ScInAl2N4 in P-4m2 by PET-OMat-S+D3(BJ) (machine-learned potential) -> bulk modulus 163 GPa